Simulation summary

monoclinic Na3Cr2ZrTe6 (space group C2/m) was studied in r2SCAN+rVV10, where its occupied Te 5p band center relative to the Fermi level equals -3.20 eV.

monoclinic Ba2Ru2P2N (space group C2/m) was studied in r2SCAN, where its DOS(EF) equals 0.41 per eV per atom.

Y6NiBi2 (space group P-62m) was studied in r2SCAN+rVV10, where its N(EF) with SOC equals 0.56 per eV per atom.

Within r2SCAN, monoclinic Ti3Ta2C4 (space group C2/m) is found to have a DOS(EF) of 0.28 per eV per atom.

Within r2SCAN, cubic Mg3GaN (space group Pm-3m) is found to have an ε″ (interband, 0.5 eV) of 24, an ε″ (interband, 0.75 eV) of 35, an ε″ (interband, 1 eV) of 35, an ε″ (interband, 1.25 eV) of 28, an ε″ (interband, 1.5 eV) of 22 and an ε″ (interband, 2 eV) of 5.0.

orthorhombic FrNiFeF6 (space group Imma) was studied in r2SCAN+U, where its depth of the opposite-spin VBM below the overall VBM equals 0.08 eV and its CBM offset between the two spin channels equals 2.46 eV.

Within r2SCAN+U+rVV10, tetragonal MnMoO4 (space group I-4) is found to have a ΔE_hull of 168 meV atom⁻¹ and a theoretical density of 2.18 g/cc. When MnMoO4 (α, C2/m) is measured, the density is 4.05 g/cm³ (297 K, pycnometry).

Within r2SCAN, cubic LiPt2 (space group Fd-3m) is found to have a n(Pt 5d) per atom summed over filled states of 9.0 and an occupied Pt 5d band center relative to the Fermi level of -3.05 eV.

tetragonal Ca5Pd4Pt (space group P4/mmm) was studied in r2SCAN, where its modulus of rigidity equals 25.2 GPa, its elastic modulus equals 66.9 GPa, its negative ratio of transverse to axial strain equals 0.33, its theoretical density equals 6.38 g/cc, its bulk modulus under hydrostatic loading equals 64.6 GPa and its universal anisotropic index equals 0.18.

trigonal IrPt2Sb6 (space group P-31m) was studied in r2SCAN, where its formation energy per atom equals -0.39 eV per atom.

Within r2SCAN, orthorhombic Hf3RhO (space group Cmcm) is found to have a second-order elastic constant C11 of 285 GPa, a second-order elastic constant C12 of 136 GPa, a second-order elastic constant C13 of 127 GPa, a second-order elastic constant C22 of 261 GPa, a second-order elastic constant C23 of 127 GPa and a second-order elastic constant C33 of 305 GPa.

Within r2SCAN, monoclinic RbZn2P3O10 (space group C2/c) is found to have a calculated minimum vertical gap between the valence and conduction bands of 5.05 eV.